{"compound": "orthorhombic yttrium orthoaluminate", "method": "r²SCAN", "longest Y bond length in the first coordination shell [Å]": 2.582}